According to r²SCAN+rVV10, the reaction SiHCl3(g) → SiHCl2* + Cl* (dissociative adsorption; SiHCl2 goes to the Si atom and Cl to the Sb atom) at the two atoms of one dimer (bare Si and bare Sb) on otherwise H-covered Si(001)-2×1 (2.36 nm² cell) (remark: other bonds change too; the surface rearranged as it relaxed) has a transition-state interatomic distance of the Si–Si bond made in the reaction of 2.35 Å, a R(Cl-Sb) in the transition-state geometry, new bond of 3.24 Å, a transition-state interatomic distance of the Si–Cl bond broken in the reaction of 2.42 Å and a lower bound on the size of the imaginary frequency along the reaction coordinate at the TS of 207 cm⁻¹.
At the optB88-vdW on rev-vdW-DF2 geometries level, an ordered monolayer of the thiol C12H10S (R-SH → RS* + H*, R = biphenyl-4-yl, H* on a surface anion) on bare m-WO3(001) surface (1.84 molecules/nm², 1 per cell) (remark: not checked against measurements; protons moved, so the layer isn't quite the equation's product) shows a per-molecule reaction energy ΔE_r (from the uncoated surface and gaseous reactant, ΔE_r < 0 favorable) of -1.62 eV.
At the harmonic transition-state theory on optB88-vdW//rev-vdW-DF2 level, the reaction Al(CH3)Br* → AlBr* + CH3* on Al-terminated Al3Ti(110) (remark: the same calculation in rev-vdW-DF2 missed its lab check on barriers) shows a decadic logarithm of the forward rate coefficient in s⁻¹ at 200 °C of 7.5, a decadic logarithm of the forward rate coefficient in s⁻¹ at 300 °C of 8.3, a decadic logarithm of the forward rate coefficient in s⁻¹ at 400 °C of 8.9 and a log10(k_rev/s⁻¹) at 300 °C, per site at unit coverages of 12.1.
At the DFT-r2SCAN level, AlN (aluminum nitride) (P63mc) (wurtzite, equibiaxial tensile strain in the (0001) plane, out-of-plane stress relaxed) shows an Al-N bond length (most elongated bond) under a biaxial strain of 0% of 1.887 Å, an Al-N bond length (most elongated bond) under a biaxial strain of 0.8% of 1.896 Å, an Al-N bond length (most elongated bond) under a biaxial strain of 2% of 1.911 Å, an Al-N bond length (most elongated bond) under a biaxial strain of 4% of 1.936 Å, an Al-N bond length (most elongated bond) under a biaxial strain of 5% of 1.947 Å and an Al-N bond length (most elongated bond) under a biaxial strain of 6% of 1.959 Å.
At the DFT-r2SCAN level, GaN (wurtzite), Lu content 33.3% of cation sites (film orientation (0001), +1% biaxial strain, single quasi-random Ga32Lu16N48 supercell, mono-domain) (remark: not checked against measurements) shows a piezoelectric constant e33 of 1.96 C/m², a piezoelectric constant e31 of -0.52 C/m², a piezoelectric constant e15 of -0.20 C/m² and an effective thin-film piezoelectric coefficient e31,f of -1.59 C/m².
At the RPBE//r²SCAN+rVV10 level, H2 adsorbed on a full inhibitor layer of methoxytrimethylsilane (bound by SiMe3(OMe) → SiC4H11O* + ½ H2; 2.6 per nm²) on clean (110) facet of Mo (surface cell area 1.54 nm²) (remark: r2SCAN+rVV10 missed its lab check on layers' densities and losses; the adsorbed molecule has a nearly broken bond) shows a ΔE_ads for the molecularly adsorbed state (negative = stable) of -0.09 eV.
At the optB88-vdW on rev-vdW-DF2 geometries level, an ordered monolayer of the phosphonic acid C4H11O3P (R-PO(OH)2 → RPO3H* + ½ H2, R = butyl) on clean W(110) single-crystal surface (remark: this kind of calculation missed its lab check) shows a coverage Γ of lowest E per molecule (tested at 3.54, 4.04 and 4.72) of 4.72 molecules/nm².
According to DFT-HSE06, N on a lattice site complexed with a Ni interstitial defect in c-silicon (lowest-energy configuration for each charge state) has a change in defect formation energy at -1.5% volumetric strain under hydrostatic deformation, charge state +1, Fermi level at the VBM of -114 meV, a change in defect formation energy at +1.5% volumetric strain under hydrostatic deformation, charge state +1, Fermi level at the VBM of 108 meV, a change in defect formation energy at -2% biaxial strain in the (001) plane, most favorable orientation, charge state +1, Fermi level at the VBM of -163 meV, a change in defect formation energy at +2% biaxial strain in the (001) plane, most favorable orientation, charge state +1, Fermi level at the VBM of 280 meV, a change in defect formation energy at -1% strain under uniaxial stress along [110] for charge state +1, most favorable orientation, Fermi level at the VBM of -32 meV and a change in defect formation energy at +1% strain under uniaxial stress along [110] for charge state +1, most favorable orientation, Fermi level at the VBM of 16 meV.
According to DFT-r2SCAN, a Ni interstitial defect in Ta2N (ditantalum nitride) (P-31m) has a q_Bader(Ni) of -1.16 e, a magnetic moment on the Ni atom of 0.0 μ_B, a trace of the relaxation volume tensor of 10.6 Å^3, a nearest Ni–Ta separation of 2.32 Å and a nearest Ni–N separation of 2.56 Å.
According to DFT-r2SCAN, Si3N4 (P63/m) (β-Si3N4-type structure, in tension along [0001], other stresses relaxed) (remark: not checked against measurements) has a critical engineering strain ε_c at peak tensile stress of 22.5 %.
At the DFT-r2SCAN level, an H atom (neighbours In at 1.76 Å (which has 5 O); nearest O at 2.50 and 2.73 Å) at interstitial H (charge -1; as H on metal; nearest metals In at 1.8 Å, In at 2.8 Å, Zn at 3.1 Å, Ga at 3.1 Å and Zn at 3.3 Å) in amorphous InGaZnO4 (cooled at 270 K/ps) (remark: such values missed their lab check, which had only other elements; a learned potential made the glass; usually not the lowest form at this charge) shows a ²H quadrupole coupling constant C_Q of 0.055 MHz and an EFG asymmetry parameter η of 0.04.
According to RPBE//rev-vdW-DF2, Al(CH3CH(CH2)CH3)3F on Al-terminated γ-TiAl(110) (remark: the same calculation in rev-vdW-DF2 missed its lab check) has an energy of formation from Al(s), CH4(g), HF(g) and H2(g) of 8.19 eV.
At the DFT-r2SCAN level, a Ga atom (bonded to 5 O; 3.16 Å from the defect) at interstitial H (charge +1; as a hydroxyl; nearest metals Zn at 2.3 Å, Zn at 2.4 Å, Zn at 2.4 Å, In at 2.5 Å and Zn at 2.6 Å) in amorphous mixed oxide of indium, gallium and zinc in the atomic proportions 1:1:4 (remark: such values missed their lab check; a learned potential made the glass; includes a lasting rearrangement of the glass; the sign means little, as η is near 1) shows a ⁷¹Ga QCC (C_Q) of -17.3 MHz and an EFG asymmetry parameter η of 0.91.
At the PBEsol at r²SCAN's lattice level, C incorporated on the O sublattice complexed with C incorporated on the O sublattice in monoclinic hafnium oxide (P21/c) (charge -2, at a 4-fold site of O and a 3-fold site of O, C1 symmetry, local vibrational mode: the 2nd highest of 2) (remark: its lab check passed, but had no case like this; may lie within the host's longitudinal optical band) shows a harm. freq. of 812 cm⁻¹.
According to r²SCAN-D4//PBE0-D3(BJ), the gas-phase reaction SiMe3(NMe2) + NH3 → SiMe2(NH2)(NMe2) + CH4 (remark: not checked against measurements; the barrier from the reactants' complex may be much higher) has an enthalpy of activation at 298 K (one step, relative to separated reactants) of 196.9 kJ mol⁻¹.
According to DFT-r2SCAN, Pd on Si's site in zinc-blende SiGe (F-43m) (an ordered alloy, net spin 1 μB at charge -1 and 0 μB at charge -2) (remark: the spin is unsure; one charge would lose its carrier to a band; such values missed their lab check) has a reorganization energy in charge state -1, from the optimized geometry of charge state -2 of 0.08 eV, a S (q = -1, from the q = -2 geometry) of 7.1, an effective vibrational energy ħΩ of the charge -1 state along the -1/-2 configuration coordinate of 11 meV, a reorganization energy in charge state -2, from the optimized geometry of charge state -1 of 0.09 eV, a S (q = -2, from the q = -1 geometry) of 10 and an effective vibrational energy ħΩ of the charge -2 state along the -1/-2 configuration coordinate of 9 meV.